Calculations on the magnesium-manganese pair (MgGa–MnGa) in alpha-gallium mononitride (charge +1, spin 1, about Cs symmetry, nucleus: Ga with 4 N at 1.92 to 2.03 Å, 3.2 Å from the atom with the most spin, mean of 2 alike) with hybrid DFT (HSE06) (remark: the isotropic part lacks core polarization) yield a smallest-magnitude principal value of the ⁶⁹Ga hyperfine tensor of 24.3 MHz, a ⁶⁹Ga principal hyperfine coupling constant (second largest in magnitude) of 24.6 MHz and a ⁶⁹Ga A-tensor eigenvalue of largest magnitude of 29.9 MHz.